Computed values

cubic Ti3Ga (Pm-3n) by SCAN → heat of formation -0.37 eV/atom
AlN (P42/mnm) by r²SCAN → heat of formation -1.66 eV/atom; vs expt.: AlN (P63mc): formation enthalpy = -75 kcal/mol (298 K)
hexagonal Ni4SiAs3 (P-6m2) by GGA-PBEsol → heat of formation -0.37 eV/atom
tetragonal Ba4Ga4Al3Si (I-42m) by MS0 (remark: doubtful: it includes the strain energy of another functional's geometry) → heat of formation -0.36 eV/atom
orthorhombic ordered HfSi0.5Ge0.5 (Amm2) by optB88-vdW → heat of formation -0.62 eV/atom
rhombohedral BaLaTe2 (R-3m) by SevenNet-0 (machine-learned potential) → heat of formation -1.76 eV/atom
monoclinic TlLiMg3O4 (Cm) by DFT-LDA (remark: doubtful: it includes the strain energy of another functional's geometry) → heat of formation -2.38 eV/atom
trigonal HfSn3S7Se (P3m1) by HSE (remark: doubtful: it includes the strain energy of another functional's geometry) → heat of formation -0.75 eV/atom
monoclinic MgCu2SiOTe3 (Cm) by r²SCAN → heat of formation -0.61 eV/atom
Ta3Mg (P4/mmm) by PET-OMAD-S (machine-learned potential) → heat of formation 0.23 eV/atom
trigonal Ga4B2As3Sb3 (P3m1) by r²SCAN → heat of formation 0.10 eV/atom
trigonal ordered GeS0.5Se1.5 (P-3m1) by rVV10 → heat of formation -0.12 eV/atom
orthorhombic ordered Al0.5In0.5Sc (Cmcm) by PET-OMAD-S (machine-learned potential) (remark: doubtful: it relaxed to a cell whose proportions differ from the given one's by over 8%) → heat of formation -0.46 eV/atom
La2PAs (R-3m) by rMS-RPBEl → heat of formation -1.63 eV/atom
tetragonal V2Ni3 (I4/mmm) by HSE → heat of formation -0.06 eV/atom
rhombohedral La2BiAs (R-3m) by rMS-RPBEl → heat of formation -1.35 eV/atom